At the PBE level, TbNiIn2 (space group Cmcm) shows a shear modulus of 39.1 GPa and a Young's modulus of 101 GPa.
At the r²SCAN level, the Th-Cu compound ThCu2 (space group P6/mmm) shows a formation enthalpy of -0.18 eV/atom.
According to r2SCAN+rVV10, Pm2Ac2AsS2F2 (space group R-3m) (remark: 4f moments left out) has a magnetic moment of 0.08 μB/atom.
According to HSE06, CsAuBiAs (cesium gold bismuth arsenide) (space group C2221) has a computed band gap of 0.51 eV.
At the r²SCAN level, the Zr-Hg-Zn compound Zr5HgZn4 (space group R-3m) shows a mean atomic volume of 19.1 Å^3/atom.
At the optB86b-vdW level, CsSbSe2 (space group C2/c) shows a calculated density of 4.33 g/cm^3 and a ΔE vs. competing phases of 36 meV atom⁻¹. In experiments on CsSbSe2 (P21/c), the density is 4.92 g/cm³ (direct density measurement).
At the r2SCAN+U level, FrMnF3 (francium manganese fluoride) (space group R-3m) shows a calculated density of 5.98 g/cm^3 and a ΔE vs. competing phases of -12 meV atom⁻¹.
According to DD-RSH-CAM with spin-orbit coupling, Tl2SiCl6 (space group P-3m1) has a computed band gap of 4.77 eV.